First-principles data

Calculations on Sb on Si's site next to a vacancy of Si in diamond cubic Si (Fd-3m) (charge -2, spin 1/2, about D3d symmetry, nucleus: Si with 4 Si at 2.36 to 2.38 Å, 3.95 Å from the atom with the most spin, mean of 6 alike) with HSE (remark: probably depends on the cell's size; sensitive to the k-mesh; rough, as it's sensitive to the k-mesh; the isotropic part lacks core polarization) yield an isotropic ²⁹Si hyperfine coupling a of -8.18 MHz and an axial ²⁹Si hyperfine coupling b (A∥ = a + 2b) of -1.28 MHz.

With HSE, we obtain for In on Si's site in 4H-SiC (P63mc) (4H polytype, charge 0, spin 1/2, on the hexagonal site of Si, about C1 symmetry, nucleus: Si with 4 C at 1.86 to 1.89 Å, 5.01 Å from the atom with the most spin) (remark: rough, as it's sensitive to the k-mesh; the isotropic part lacks core polarization) an isotropic ²⁹Si hyperfine coupling a of 19.5 MHz and an axial ²⁹Si hyperfine coupling b (A∥ = a + 2b) of -2.83 MHz.

Calculations on the (N_O + N_O) complex in alpha-quartz silica (P3_221, trigonal) (charge -1, spin 1/2, about C1 symmetry, nucleus: Si with 3 O at 1.63 Å and 1 N at 1.67 Å, 1.67 Å from the atom with the most spin) with r2SCAN on HSE06 geometries (remark: HSE06, which gave the structure, may spread the hole too far; the isotropic part lacks core polarization) yield an isotropic ²⁹Si hyperfine coupling a of 27.7 MHz and an axial ²⁹Si hyperfine coupling b (A∥ = a + 2b) of -1.61 MHz.

With PBEsol on HSE06 geometries, we obtain for the (O_N + C_Si) complex in β-silicon nitride (P6_3/m, hexagonal) (charge -2, spin 1/2, on the N site with 3 Si at a mean 1.74 Å, about C1 symmetry, nucleus: Si with 4 N at 1.72 to 1.77 Å, 3.04 Å from the atom with the most spin) (remark: the isotropic part lacks core polarization) an isotropic ²⁹Si hyperfine coupling a of -24.2 MHz and an axial ²⁹Si hyperfine coupling b (A∥ = a + 2b) of -3.00 MHz.